Formula & Symmetry & Case & Theory & Result \\
\hline
Si4Ti2V3 & P2_1/c & - & DFT (PBEsol) & DOS within ~0.4 eV of EF 0.539 states/eV per atom; Hill shear modulus 119.8 GPa; E_VRH 294.7 GPa; Poisson's ratio from the Hill-averaged bulk and shear moduli 0.230; polycrystalline longitudinal sound velocity 8.323 km/s; transverse wave speed cT in a polycrystalline solid 4.930 km/s \\
GeSc2Te & R3m & Sb substitutional on Te (Sb_Te), site fraction 1/7 & r2SCAN meta-GGA & DOS within ~0.4 eV of EF 0.293 states/eV per atom \\
Ba2P2Sc & C2/c & neutral N interstitial (N_i), supercell of 30 atoms & BLYP & DOS within ~0.4 eV of EF 0.594 states/eV per atom \\
SrMgPt2Si2 & P-3m1 & neutral Sr vacancy, 54-atom cell & OFR2 & DOS within ~0.4 eV of EF 0.401 states/eV per atom \\
AuCu4Sn & F-43m & neutral Sn vacancy (V_Sn), supercell of 24 atoms & optB88-vdW & DOS within ~0.4 eV of EF 0.354 states/eV per atom \\
BaMg6Au4 & P-6m2 & - & DFT (PBEsol) & DOS within ~0.4 eV of EF 0.488 states/eV per atom \\
Hf6NbSn2 & P31m & neutral antisite Nb on the Hf sublattice (Nb_Hf) (11-fold site), supercell of 27 atoms & r2SCAN meta-GGA & DOS within ~0.4 eV of EF 0.653 states/eV per atom \\
Hf2N2TiZr & Amm2 & - & DFT (PBEsol) & DOS within ~0.4 eV of EF 0.475 states/eV per atom \\
Co5NiSe8 & I-4m2 & neutral Co vacancy (V_Co) (4-fold site), supercell of 28 atoms & TASK & DOS within ~0.4 eV of EF 0.587 states/eV per atom \\
Al9Co2Sr & P6/mmm & - & optB88-vdW & DOS within ~0.4 eV of EF 0.204 states/eV per atom \\
Cu4LaPt & F-43m & neutral Cu vacancy (V_Cu), supercell of 24 atoms & r2SCAN meta-GGA & DOS within ~0.4 eV of EF 0.435 states/eV per atom \\
Pd2InF8 & C2/m & - & r2SCAN meta-GGA & DOS within ~0.4 eV of EF 0.221 states/eV per atom \\